Simulation summary

When a surface Hf atom (bonded to 4 O and 4 F; 2.4 Å below the adsorbate-free surface's top heavy atom; one of 3 alike) beside intact adsorbed SiMe3(NMe2) on fluorinated (-111) facet of m-HfO2 (θ_F = 18.3 nm⁻²) (0.76 nm⁻² coverage) is calculated with r2SCAN ΔSCF on r2SCAN+rVV10 geometries (remark: its lab check passed, but had no case like this; the surface is metastable, as it has a lower form; its calibration, in a metal, may not carry over; a bond of the surface opens; less sure for a transition metal in a compound), the core-level Hf 4f7/2 binding energy (from the vacuum level of the adsorbate-free surface, calibrated to one measured line) is 24.68 eV.